DFT results

Within one-shot HSE06 on r2SCAN+rVV10 orbitals and geometries, an M-phase (P21/c) Hf0.5Zr0.5O2 (101) film with 8 layers of metal ions and vacuum on both sides (alternating Hf and Zr planes, 2 H2O adsorbed per 41 Å² cell on each surface) (remark: not checked against measurements; sensitive to the arrangement of H) is found to have an ionization energy shift with respect to the bare film (referenced to the bulk band edge, average of both faces) of 0.87 eV.

Within one-shot HSE06 on r2SCAN+rVV10 orbitals and geometries, a slab model of the orthorhombic Pca21 HfO2 (011) surface (free-standing, 12 cation layers) (P along [001], double-sided H2O adsorption (3 per face) with 1 H⁺ removed at P+ and re-adsorbed at P−, all per 37 Å² cell) (remark: not checked against measurements; the bare film is only metastable; some molecules are loosely bound and turn easily; sensitive to the arrangement of H) is found to have an ionization energy shift with respect to the bare film (referenced to the bulk band edge, average of both faces) of 0.14 eV.